DFT results

Compound, Symmetry, System, Method, Remark, Result
two-layer SnS2 with antiparallel alignment and atomic planes ordered AbC AcB from bottom to top, -, "sites lettered from the bottom, anions in capitals, in an applied vertical field D/ε0, positive upward, atoms held fixed, steps are vacuum above minus below, without the applied field's own drop", LDA, not checked against measurements, electrostatic potential step at 2 V/nm 1980.4 mV
Zn at the Mo(001)/TiN(001) coincidence interface, -, "one solute atom per 0.79 nm², matched at 8:9 surface cells, rotated by 45°, TiN strained by -0.7% and -0.7%", RPBE, "the same calculation in r2SCAN missed its lab check; an idealized interface, with no sites tried inside the TiN", Rice-Wang change in the work of separation per solute atom (negative if embrittling) (solute on the Mo fracture surface) -0.07 eV
Ir on free-standing pristine 1L 1H-MoS2 under +4% biaxial strain (tensile), -, where it lands, r²SCAN+rVV10, this method missed its lab check, distance from the sheet's mid-plane 2.59 Å
SiC, P6_3mc, "oxygen on the carbon sublattice at the C core of a basal 90° Shockley partial, 4H polytype, Burgers vector 1/3⟨1-100⟩, line along ⟨11-20⟩, glide plane (0001), core structure: glide set, with the double-period reconstruction, one defect per 12.3 Å of line", r2SCAN, -, "distance from O to its nearest atom (in the bulk, charge +2) 2 Å; Löwdin charge of O (in the bulk, charge +2) -0.68 e"
"aqueous conversion of [VO(O2)(OH)(H2O)3] (distorted pentagonal bipyramidal, singlet, ligand bound by 2 O) to [VO(O2)(OH)(H2O)2] (trigonal prismatic, singlet, ligand bound by 2 O)", -, "balanced by liquid water; ligand, in any protonation state: peroxide", ωB97M-V/SMD//B3LYP-D4 with no outer waters, not checked against measurements, standard Gibbs energy change at 25 °C -20.4 kJ/mol
alpha-Al2O3, R-3c, "substitutional As impurity at the Al site (AsAl), charge -3, spin 1/2, about C1 symmetry, nucleus: Al with 6 O at 1.85 to 2.02 Å, 2.67 Å from the atom with the most spin", PBEsol on HSE06 geometries, this charge is never the stable one; the isotropic part lacks core polarization, isotropic ²⁷Al hyperfine coupling a 35.6 MHz; axial ²⁷Al hyperfine coupling b (A∥ = a + 2b) 5.21 MHz
"HCl adsorbed on Mo(110), with half a layer of O in threefold hollows (2×1)", -, "coverage 0.89 per nm², intact", rev-vdW-DF2, "not checked against measurements; at best metastable, as a reacted form is lower in r2SCAN+rVV10", adsorption energy (negative if bound) -0.35 eV
monoclinic ZrO2, P2_1/c, "substitutional Se impurity at the O site (SeO), charge 0, on the O site with 3 Zr at 2.05 to 2.16 Å, atom: Zr with 7 O at 2.05 to 2.32 Å and 1 Se at 3.39 Å, 3.4 Å from the defect", PBEsol ΔSCF on r²SCAN geometries, "such values missed their lab check, which had only other elements", core-level Zr 3d binding-energy shift (relative to the perfect crystal) 0.13 eV
a-HfO2 (6.7 OH/nm²), -, "reaction Hf(NMe2)4 → HfC8H24N4(H)* (in which the surface's O-H bond parts, with what it took from the surface in brackets; Hf(NMe2)4 = tetrakis(dimethylamido)hafnium) at a full inhibitor layer of methoxytrimethylsilane (bound by SiMe3(OMe) + H* → SiC3H9* + CH4O; 2.5 per nm²), 1.19 nm² cell, gas at 10 Pa", transition-state theory on ωB97M-V//r²SCAN+rVV10, "not checked against measurements; a product has no bond to the surface, and might desorb; an unconfirmed saddle; one patch of a glass that a learned potential made; the product can fall back, so it assumes a further step that takes 1 s; with estimated vibrations", "log10 of the net rate per site in s⁻¹, ignoring competing reactions (150 °C) -12.2; log10 of the net rate per site in s⁻¹, ignoring competing reactions (250 °C) -13.9; log10 of the net rate per site in s⁻¹, ignoring competing reactions (350 °C) -15.0"
AlN, P6_3mc, "struck Al lattice atom, wurtzite structure, bonded to 4 N, 192-atom cell at 0 K, kicked about 3° off the line of one of its bonds, away from that neighbour, 67° from pointing at a bonded neighbour, 72° from the c axis, on a line that passes 1.3 Å from the Al atom 4.2 Å ahead, one trajectory after a recoil of 29.7 eV", PBEsol on r²SCAN geometries, not checked against measurements, potential energy over the perfect crystal's (at the trajectory's highest frame) 21.74 eV
aqueous cleavage of the Zr-O bond of Zr(OH)3-OSi(OH)3 (a cluster model of a silicate of Zr) by acid hydrolysis with H3O⁺, -, "3 further explicit waters, etchant at 1 mol/L, hydrolysis", PBE0-D3(BJ)/SMD//B3LYP-D4, "this method missed its lab check; includes the metal's uptake of water; the metal may hold too few waters; forms with a further bridge, which can be much lower, were left out", "Gibbs energy of the reactant complex relative to the separated reactants (25 °C) -45.7 kJ/mol; Gibbs energy of the transition state relative to the separated reactants (Zr-O breaks, 25 °C) 7.9 kJ/mol; Gibbs energy of the product complex relative to the separated reactants (25 °C) -22.0 kJ/mol"
underdense amorphous InGaZnO4 of density 5.53 g/cm³, -, "O atom (of a hydroxyl; neighbours In at 2.09 Å (which has 5 O), In at 2.14 Å (6 O), In at 2.52 Å (7 O); H at 0.996 Å; 1.0 Å from the defect) at interstitial H (charge +1; as a hydroxyl; nearest metals Zn at 2.5 Å, In at 2.6 Å, In at 2.6 Å, In at 2.7 Å and Ga at 2.9 Å)", r²SCAN with a full core hole, such values missed their lab check; a learned potential made the glass, shift of the onset of the O K-edge absorption (relative to the same atom without the defect) 1.82 eV; shift of the centroid of the O K-edge absorption (relative to the same atom without the defect) 1.31 eV